{"compound": "MgO", "system": "pair made of scandium incorporated on the magnesium sublattice and aluminum incorporated on the magnesium sublattice (Sc_Mg–Al_Mg), charge +1, spin 1/2, about C2v symmetry, nucleus: Mg with 6 O at 2.08 to 2.35 Å, 2.99 Å from the atom with the most spin, mean of 2 alike", "method": "PBEsol on HSE06 geometries", "quadrupole coupling eQVzz/h of ²⁵Mg [MHz]": 5.64, "net spin on the atom (in its Voronoi cell) [electrons]": 0.024}
{"compound": "Mo substituting for one Si atom at a depth of 5.0 Å in Ni/Si-terminated NiSi(010)", "system": "axis convention b < a < c", "method": "rev-vdW-DF2", "height of Mo above the clean surface's top atoms [Å]": -4.75, "displacement of Mo from the lattice site [Å]": 0.41, "distance from Mo to the nearest Ni [Å]": 2.39, "distance from Mo to the nearest Si [Å]": 2.57, "Bader charge of Mo [e]": 0.64, "largest displacement of a host atom [Å]": 0.50}
{"compound": "Mo", "space_group": "Im-3m", "system": "ordered alloy formed by replacing 1 out of every 16 Mo atoms with Ru, neutral Mo15Ru supercell, space group Pm-3m, uniaxial tension along [100], transverse stresses relaxed", "method": "r2SCAN", "transverse strain (perpendicular to the load and to [010], at 1% tensile strain) [%]": -0.3, "transverse strain (perpendicular to the load and to [010], at 2.5% tensile strain) [%]": -0.6, "transverse strain (perpendicular to the load and to [010], at 5% tensile strain) [%]": -1.3, "transverse strain (perpendicular to the load and to [010], at 7.5% tensile strain) [%]": -1.9, "transverse strain (perpendicular to the load and to [010], at 10% tensile strain) [%]": -2.6, "transverse strain (perpendicular to the load and to [010], at 11.2% tensile strain) [%]": -3.0}
{"compound": "parallel bilayer GaSe sliding from the AbbA BccB to the AbbA CaaC configuration", "system": "anion sites in capitals, lowest plane first, at a biaxial strain of -2%", "method": "r²SCAN+rVV10", "remark": "not checked against measurements", "2D elastic constant C11 of one layer [N/m]": 94.5, "2D elastic constant C12 of one layer [N/m]": 26.3}
{"compound": "a-LaAlO3", "system": "reaction Al-O + NH3 → Al-NH2 + H-O of one molecule with one Al-O bond, product, at a typical 1.81 Å Al–O bond, attacked Al bonded to 4 O, leaving O to 2 Al and 2 La at 94°, 97° and 158° to the bond", "method": "r²SCAN+rVV10", "remark": "a learned potential made the glass; other bonds change too; the attacked bond doesn't fully break; the search may have missed a lower form", "Bader charge of the attacked Al [e]": 2.48, "Bader charge of the leaving O [e]": -1.52, "Bader charge of the molecule's N [e]": -1.56, "Bader charge of the transferred H [e]": 0.62}
{"compound": "WC", "space_group": "P-6m2", "system": "freestanding (0001) thin film (t = 1.28 nm), 9 atomic layers, W-terminated on both sides, ordered Cl adlayer of 6.8 atoms/nm² on the top surface", "method": "r2SCAN", "relaxed interlayer spacing (layers 1 and 2 from the top) [Å]": 1.344, "relaxed interlayer spacing (layers 2 and 3 from the top) [Å]": 1.457, "relaxed interlayer spacing (layers 3 and 4 from the top) [Å]": 1.401}
{"compound": "amorphous In-Ga-Zn oxide (In:Ga:Zn = 10:1:1)", "system": "O atom (bonded to 4 In at 2.09 to 2.35 Å), defect-free, quenched sample 5", "method": "r2SCAN", "remark": "such values missed their lab check; a learned potential made the glass", "quadrupole coupling C_Q of ¹⁷O [MHz]": 2.86, "field-gradient asymmetry η": 0.63}
{"compound": "amorphous HfO2 with 6.7 F per nm²", "system": "Si atom (in Cl5Si2; bonded to 3 Cl and Si) of reacted Si2Cl6 (split into Cl5FSi2 (with F from the slab, on Hf) and Cl (on Hf)), coverage 0.84 per nm²", "method": "r²SCAN on r²SCAN+rVV10 geometries", "remark": "one small patch, and a learned potential made the glass; the surface is metastable, as it has a lower form; other products may be lower", "Bader charge of Si (ground state) [e]": 2.33, "Bader charge of Si (with the core hole, counting its charge) [e]": 1.41, "adsorbate's gain of Bader electrons with the core hole (which overstates the charge transfer)": 0.11}
{"compound": "W", "space_group": "Im-3m", "system": "substitutional scandium (Sc_W)", "method": "RPBE on r²SCAN geometries", "remark": "not checked against measurements", "solution energy (against bulk Sc) [eV]": 0.23}
{"compound": "Ga-Zn-O in the amorphous phase (Ga:Zn at. ratio 1:5)", "system": "O atom (neighbours Zn at 1.84 Å (which has 4 O), Zn at 1.92 Å (4 O), Zn at 1.92 Å (4 O)), pristine structure from quench run 4, 1 eV line broadening, absolute energy scale set by the measured peak of ZnO", "method": "r²SCAN with a full core hole", "remark": "not checked against measurements; a learned potential made the glass", "peak cross-section of the O K-edge absorption (1st of 4 peaks) [Mb]": 0.84, "peak cross-section of the O K-edge absorption (2nd of 4 peaks) [Mb]": 0.90, "peak cross-section of the O K-edge absorption (3rd of 4 peaks) [Mb]": 0.52, "peak cross-section of the O K-edge absorption (4th of 4 peaks) [Mb]": 0.43}
{"compound": "formation of RhCl(PF3)* and PF3* from RhCl(PF3)2* on rhodium (211) precovered with CH3 at an areal density of 7.9 × 10¹⁴ cm⁻²", "system": "lateral cell area: 1.78 nm²", "method": "harmonic transition-state theory on rev-vdW-DF2", "remark": "this method missed its lab check on clean surfaces' barriers; the layer rearranges into a higher form than its reference, and a lower one may exist; a pose with a barely broken bond is lower; an adsorbed state may be short-lived; the search may have missed a lower arrangement of the layer; only an estimate, as no saddle converged; may be too fast, as any rise to the separated fragments isn't counted", "log10 of the forward rate constant in s⁻¹ (200 °C)": 11.5, "log10 of the forward rate constant in s⁻¹ (300 °C)": 11.8, "log10 of the forward rate constant in s⁻¹ (400 °C)": 11.9}
{"compound": "In-Zn-O in the amorphous phase (In:Zn at. ratio 1:3)", "system": "O atom (neighbours Zn at 1.90 Å (which has 3 O), Zn at 2.01 Å (4 O), Zn at 2.02 Å (4 O), Zn at 2.04 Å (4 O); 2.41 Å from the defect) at an O vacancy (charge +2; the missing O was bonded to 4 Zn; nearest metals Zn at 1.9 Å, Zn at 2.1 Å, Zn at 2.4 Å, Zn at 2.9 Å and Zn at 2.9 Å), 1 eV line broadening, absolute energy scale set by the measured peak of ZnO", "method": "r²SCAN with half a core hole", "remark": "not checked against measurements; a learned potential made the glass", "peak cross-section of the O K-edge absorption (1st of 4 peaks) [Mb]": 1.13, "peak cross-section of the O K-edge absorption (2nd of 4 peaks) [Mb]": 0.65, "peak cross-section of the O K-edge absorption (3rd of 4 peaks) [Mb]": 0.61, "peak cross-section of the O K-edge absorption (4th of 4 peaks) [Mb]": 0.49}